Calculated properties

According to HSE06 on r²SCAN geometries, an O atom (bonded to 3 Ga; 2.93 Å from the defect) at an O vacancy holding two H (charge 0; as two H on metals; the missing O was bonded to 2 Ga and 1 Zn; nearest metals Ga at 1.7 Å, Ga at 2.9 Å, Ga at 3.1 Å, Zn at 3.6 Å and Ga at 3.7 Å) in amorphous Ga-Zn mixed oxide with a molar Ga-to-Zn ratio of 1:1 (remark: such values missed their lab check; a learned potential made the glass; includes a lasting rearrangement of the glass) has an oxygen-17 quadrupolar coupling C_Q of 4.92 MHz.

At the optB86b-vdW level, a bilayer of HfSSe (S-Hf-Se from the bottom) on HfSSe (Se-Hf-S from the bottom) midway between AcB CaB and AcB AbC stacking (site letters run upward through the stack, cations lowercase and anions uppercase) (remark: not checked against measurements; sensitive to the choice of valence shells) shows an energy relative to AcB CaB stacking of 11.98 meV per unit cell and an interlayer gap Δz between the interfacial atomic planes of 3.112 angstrom.

According to DFT-LDA, perovskite-type SrZrO<sub>3</sub> in which tantalum replaces 1 of the zirconium atoms and nitrogen replaces 1 of the oxygen atoms in 8 formula units (stress-free P1 cell, most stable ordering found, pseudocubic frame with a ≤ b ≤ c, single-domain state at 0 K, strain held fixed) (remark: not checked against measurements; the cell is polar, so this may be a frozen ferroelectric's response) has a dielectric constant along a between fields of ±1 MV/cm of 38.1, a field-induced polarization along a at 1 MV/cm (stiffer sense) of 3.27 μC/cm2, a volumetric energy density on charging to 1 MV cm⁻¹ in the dielectrically stiffer sense along a of 1.64 J/cm³, a polarization change ΔP along a under 1 MV/cm applied in the dielectrically softer sense of 3.29 μC/cm2 and an ESD at 1 MV/cm along a (softer bias polarity) of 1.64 J/cm³.

At the ωB97M-V//r²SCAN+rVV10 level, SiMe3(NMe2) adsorbed on fluorinated α-Al2O3(0001), with 5.1 terminal F and 5.1 bridging F per nm² (molecular adsorption, coverage 0.73 nm⁻²) (remark: not checked against measurements; a bond of the surface opens) shows an E<sub>slab</sub>+ads − E<sub>slab</sub> − E<sub>ads</sub>,free of -1.71 eV.

According to r²SCAN+rVV10, the band of the bend of NH bonded to three Ti (the 3rd highest in wavenumber of 3 such; 11 modes per cell) on TiN(111), with a full layer of NH in the places of the next N (0.9 nm² cell) (remark: not checked against measurements; an idealized termination) has an integrated IR absorption intensity per cell, polarised along the surface normal of 0.0 km/mol.

According to transition-state theory with Eckart tunneling on CCSD(T)//ωB97X-D3(BJ), the homogeneous gas-phase protolytic reaction between Ga(CH<sub>3</sub>)<sub>3</sub> and HBr producing Ga(CH<sub>3</sub>)<sub>2</sub>Br and CH<sub>4</sub> (remark: the same calculation in ωB97M-V missed its lab check on rates; its basis overbinds saddles with such heavy atoms, so the barrier is probably too low) has a decadic logarithm of the reaction rate constant in cm³ per molecule per second at 100 °C in the high-pressure limit of -15.5, a decadic logarithm of the reaction rate constant in cm³ per molecule per second at 200 °C in the high-pressure limit of -14.9, a decadic logarithm of the reaction rate constant in cm³ per molecule per second at 300 °C in the high-pressure limit of -14.6 and a decadic logarithm of the reaction rate constant in cm³ per molecule per second at 400 °C in the high-pressure limit of -14.3.

According to transition-state theory on RPBE with r²SCAN+rVV10's prefactor, a single Nb atom adsorbed at an A-type, square-microfaceted step of Re(0001) (remark: the same calculation in r2SCAN+rVV10 missed its lab check on barriers) has a single-path rate of adatom descent at the step via the hopping mechanism at 25 °C of 0.030 s⁻¹, a single-path rate of adatom descent at the step via the hopping mechanism at 100 °C of 19 s⁻¹, a single-path rate of adatom descent at the step via the hopping mechanism at 250 °C of 30000 s⁻¹ and a single-path rate of adatom descent at the step via the hopping mechanism at 400 °C of 1.7e+06 s⁻¹.

At the hybrid DFT (HSE06) level, the hydrogen-beryllium pair (H<sub>i</sub>–Be<sub>Al</sub>) in wurtzite AlN (P6<sub>3</sub>mc) (charge -1, spin 1/2, about Cs symmetry, nucleus: Al with 4 N at 1.90 to 1.92 Å and 1 H at 1.94 Å, 1.94 Å from the atom with the most spin, mean of 2 alike) (remark: this charge is never the stable one; the isotropic part lacks core polarization) shows a ²⁷Al Fermi contact coupling A<sub>iso</sub> of -16.8 MHz and a ²⁷Al dipolar hyperfine coupling b (A<sub>∥</sub> = a<sub>iso</sub> + 2b) of 1.83 MHz.

At the PBEsol ΔSCF on HSE06 geometries level, an O atom (bonded to 3 Al at 1.82 to 1.88 Å and 1 Zn at 2.23 Å; 4.6 Å from the defect's centre; 0.2 Å into the amorphous Al2O3 from the interface) at an O vacancy (charge +2; 2.2 Å into the amorphous InGaZn4O7 from the interface) in a stack of a-Al<sub>2</sub>O<sub>3</sub> on a-InGaZn<sub>4</sub>O<sub>7</sub> (remark: atoms' shifts narrowly missed their lab check; one small model of the interface) shows an O 1s core-level shift relative to the same atom in the defect-free structure of 0.72 eV, a contribution of initial-state effects to the oxygen 1s XPS shift compared with the same atom without the defect of 0.85 eV and a final-state (screening) contribution to the O 1s binding energy shift relative to the same atom in the defect-free structure of -0.13 eV.

According to HSE06 on r²SCAN geometries, a Zn atom (bonded to 4 O; 2.38 Å from the defect) at interstitial H (charge +1; as a hydroxyl; nearest metals Zn at 2.3 Å, Zn at 2.4 Å, Zn at 2.4 Å, Ga at 2.6 Å and Zn at 3.1 Å) in amorphous Ga-Zn mixed oxide with a molar Ga-to-Zn ratio of 1:5 (remark: such values missed their lab check; a learned potential made the glass; includes a lasting rearrangement of the glass) has a ⁶⁷Zn quadrupole coupling C_Q (eQV_zz/h) of 10.3 MHz.

At the harmonic transition-state theory on optB88-vdW//rev-vdW-DF2 level, the reaction Ti(CH3)2Cp2* → Ti(CH3)2(Cp)* + (Cp)* on Si-terminated C54-TiSi2(111) precovered with 8.8 Cl per nm² (1.82 nm² cell) (remark: the same calculation in rev-vdW-DF2 missed its lab check on clean surfaces' barriers; the barrier may be far too high, as the path may not begin at the reactant's lowest pose; the surface itself rearranges; counts from the reactant's rearranged layer; the top may be too high, as its layer is in a higher form than the reactant's; may include a further rebuilding of the surface; a lower path may have been missed; only an estimate, as no saddle converged; may be too fast, as any rise to the separated fragments isn't counted) shows a log10 of the reactive sticking probability at 300 °C, assuming no blocking by the layer of -15.4.

At the PBEsol on HSE06 geometries level, gold on a lattice site in cubic diamond (C) (charge -1, spin 1, about C3v symmetry, nucleus: C with 4 C at 1.52 to 1.55 Å, 3.94 Å from the atom with the most spin, mean of 6 alike) shows a ¹³C Fermi contact term a of 18.2 MHz, a ¹³C anisotropic hyperfine parameter b (A∥ = a + 2b) of 1.78 MHz and a net unpaired spin inside the atomic Voronoi polyhedron of 0.030 electrons.

According to r²SCAN+rVV10 on rescaled r²SCAN geometries, interstitial helium (He<sub>i</sub>) diffusion in Ti<sub>2</sub>AlC (P6<sub>3</sub>/mmc) (remark: not checked against measurements) has an energy barrier to diffusion parallel to the (001) plane uncorrected for zero-point vibrations of 0.44 eV and an activation energy for migration in the (001) plane including r2SCAN zero-point energy of 0.44 eV.

According to RPBE, dangling bond on a germanium atom with two Ge and one O nearest neighbors, in the vicinity of the HfO<sub>2</sub>/Ge(001) interface (0.4 Å into the Ge from interface 2, the lower (001) face of Ge against HfO2, total charge 0, reaction: Ge-H → H in one of that atom's back bonds) (remark: one path at one site in one model; not checked against measurements) has an activation energy of the forward reaction of 1.23 eV, a reverse reaction barrier of 0.53 eV and an energy of the final state relative to the initial state of 0.70 eV.

At the r²SCAN+rVV10 level, silicon-doped Hf<sub>0.25</sub>Zr<sub>0.75</sub>O<sub>2</sub> in the polar Pca2_1 phase, Si on 3.12% of cation sites (fully relaxed at zero stress, one Zr<sub>24</sub>Hf<sub>7</sub>SiO<sub>64</sub> special quasirandom structure, uniform switching path that exchanges the polar and spacer layers) (remark: another path to the same state is lower) shows a transition-state cell volume normalized per cation site of 35.75 Å³ and a calculated bandgap energy (at the transition state) of 4.88 eV.

At the PBE0-D3(BJ)/SMD//B3LYP-D4 with no outer waters and a literature proton hydration energy level, the aqueous equilibrium [Mg(C4H5O6)(H2O)5]⁺ ⇌ [Mg(C4H4O6)(H2O)5] + H⁺ (ligand, in any protonation state: L-tartrate) (remark: the same calculation in ωB97M-V/SMD missed its lab check; the method's mean absolute error on like measurements is 4.1 log units) shows a pKa (25 °C) of 2.2.

According to r²SCAN ΔSCF on r²SCAN+rVV10 geometries, an O atom (in C5H7O2; bonded to C, and to 2 La of the surface) of reacted acetylacetone (enol) (split into C5H7O2 (on La) and H (on O)) on hydroxylated hexagonal La<sub>2</sub>O<sub>3</sub>(0001) surface at a coverage of 10.0 OH nm⁻² (adsorbate coverage of 0.83 per nm²) (remark: its lab check passed, but had no case like this; one of several forms of this termination; the surface is metastable, as it has a lower form; the substrate's O line converged slowly; other products may be lower; a little less sure, as it converged slowly) has an O 1s chemical shift referenced to the substrate's own O 1s line of 3.25 eV and a ΔBE_final(O 1s) vs. substrate peak of 1.04 eV.

According to DFT (PBEsol), vanadium atoms randomly occupying nickel lattice sites in NiSi (Pnma) (3.1 per 100 lattice sites, i.e. 6% of the Ni sublattice, ferromagnetic initialization) has a density ρ of 5.99 g/cm³ and a volume change relative to the perfect crystal with the same number of lattice sites (uncertainty at least 0.5 percentage points) of 1.1 %.

At the PBEsol on r²SCAN geometries level, niobium diffusing by the vacancy mechanism in Ni<sub>2</sub>Si (Pnma) (at a Ni lattice site with a paired Ni vacancy, cell axes ordered b < a < c, rich limits bounded by the pure elements or by spontaneously forming vacancies, no competing compounds included) (remark: the same calculation in r2SCAN missed its lab check; diffusion in real samples may be far faster) shows an activation energy for diffusion including vacancy formation in the nickel-rich limit of 2.80 eV and an activation energy for diffusion including vacancy formation in the silicon-rich limit of 1.86 eV.

According to r²SCAN molecular dynamics, the recoil ejection of Hf from the surface of monoclinic HfO<sub>2</sub>(001), aminated, with areal densities of 3.8 nm⁻² bridging NH<sub>2</sub> and 3.8 nm⁻² bridging OH (kick along the outward normal to Hf, 5 Hf-O and 1 Hf-N bonds to the surface, 2.15 Å below the highest atom, 1.06 nm² cell at 0 K) (remark: not checked against measurements; may be off, as the trajectory didn't conserve energy well; it passes close to another atom) has a threshold recoil energy at which the Hf leaves as HfO(NH<sub>2</sub>)(OH) of 12.0 eV.

According to RPBE//rev-vdW-DF2, atomic N adsorbed on Ru(0001) precovered with 0.6 cymene per nm² (1.59 nm² cell, cymene: p-cymene) (remark: the same calculation in rev-vdW-DF2 missed its lab check on clean surfaces) has an E<sub>form</sub> using NH<sub>3</sub> gas and H<sub>2</sub> gas as references of 0.00 eV.

At the HSE06 ΔSCF on HSE06+D3(BJ) geometries level, an O atom (bonded to 3 Hf at 1.99 to 2.12 Å; 3.9 Å from the defect's centre; 3.3 Å into the amorphous HfO2 from the interface) at an O vacancy (charge +2; 2.1 Å into the amorphous HfO2 from the interface) in a stack of amorphous HfO<sub>2</sub> film on a monolayer of WS<sub>2</sub> (remark: atoms' shifts narrowly missed their lab check; one small model of the interface; includes a wider rearrangement of the stack) shows an O 1s core-level shift relative to the same atom in the defect-free structure of 1.07 eV.

At the r²SCAN+rVV10 level, SiH(NMe2)3 adsorbed on hydroxylated rutile SnO2(110), with 4.7 terminal OH and 4.7 bridging OH per nm² (coverage 0.78 per nm², reacted: its Si on 1 O, rearranged, and in the adsorbate 1 Si-H bond opened and 1 N-H bond formed) (remark: not checked against measurements; electrons probably enter the slab's conduction band, so it's sensitive to the cell and method; depends on the slab's thickness; other products may be lower) shows a ΔE<sub>ads</sub>, reactive, from the gas phase (exothermic < 0) of -1.21 eV.

According to r²SCAN ΔSCF on r²SCAN+rVV10 geometries, a surface Ti atom (bonded to 5 O, and to Cl of the adsorbate; 0.8 Å below the adsorbate-free surface's top heavy atom; one of 2 alike) beside intact adsorbed SiHCl3 on bare anatase-phase TiO<sub>2</sub> (101) substrate (adsorbate coverage of 0.86 per nm²) (remark: its lab check passed, but had no case like this; its calibration, in a metal, may not carry over; at best metastable, as a reacted form is lower; less sure for a transition metal in a compound) has a BE(Ti 2p3/2) relative to E<sub>vac</sub> of the surface prior to adsorption (single-line experimental calibration) of 463.29 eV.